Computed values

We ran HSE on the complex formed by selenium at the arsenic position and oxygen at the arsenic position (Se_As–O_As) in zinc-blende gallium arsenide (charge +1, spin 1/2, about Cs symmetry, nucleus: Se with 4 Ga at 2.54 to 2.58 Å, part of the defect, 2.58 Å from the atom with the most spin) (remark: this charge is never the stable one; the isotropic part lacks core polarization; in a test radical the isotropic part was over 25% off the all-electron value) and found that its principal ⁷⁷Se hyperfine value (smallest in size) is 84.3 MHz, its principal ⁷⁷Se hyperfine value (middle in size) is 88.2 MHz and its principal ⁷⁷Se hyperfine value (largest in size) is 152 MHz.